{"compound": "HgN2I2", "space_group": "C2/m, #12", "method": "r²SCAN+rVV10", "quadrupole coupling size (I) [MHz]": 200, "highest NQR line (I) [MHz]": 54.8}
{"compound": "TaPd2Pt", "space_group": "I4/mmm, #139", "method": "r²SCAN", "quadrupole coupling size (Pd) [MHz]": 10.6, "highest NQR line (Pd) [MHz]": 3.17}